Computed values

t-ZrO$_2$ (110) slab in vacuum (P42/nmc, 6 cation layers), indexing cell: 3.6 × 3.6 × 5.2 Å, surface substitution: O → 2 F, count on each face: 2 per 26 Å² cell / HSE06 on r2SCAN+rVV10 geometries (remark: not checked against measurements; the bare film is only metastable; it may have no barrier to the lower form; only metastable) / energy change from the bare film (per O replaced by 2 F, taking up HF and giving off H2O, negative if favorable) -2.594 eV / change in ionisation energy from the bare film (from the bulk band edge, mean of both faces) 0.17 eV
t-HfO$_2$ (101) slab in vacuum (P42/nmc, 5 cation layers), planes indexed using lattice constants 3.6, 3.6, 5.2 Å, after adsorption of 1 HCl on each face of the 45 Å² cell / r2SCAN on r2SCAN+rVV10 geometries (remark: not checked against measurements; the bare film is only metastable) / energy change from the bare film (per HCl taken up, negative if favorable) -2.056 eV
freestanding (011)-oriented Hf$_{0.5}$Zr$_{0.5}$O$_2$ thin film 6 cation layers thick, cut from the ferroelectric orthorhombic Pca2_1 phase, [001] polar axis, Hf and Zr on alternating atomic planes, coverage per 37 Å² of 1 OH⁻ (positive face) and 1 H⁺ (negative face) / HSE06 on r2SCAN+rVV10 geometries (remark: not checked against measurements; the bare film is only metastable) / energy change from the bare film (per pair of charges put on the faces, taking up H2O, negative if favorable) -2.944 eV